VMoSSeTe2 [P3m1], at 1.5 GPa | WC | net magnetization: 0.1 Bohr magnetons per atom
WTa3O8 [Cmmm] | GGA-PBE | volume: 12 Å³/atom
CaCl2 [R-3m] | PBE+D3(BJ) (remark: without LO-TO splitting) | ω_max(Γ): 229 cm⁻¹
Al3Ge [P63/mmc] | MACE-MPA-0 (machine-learned potential) | ΔH_f: 0.1 eV atom⁻¹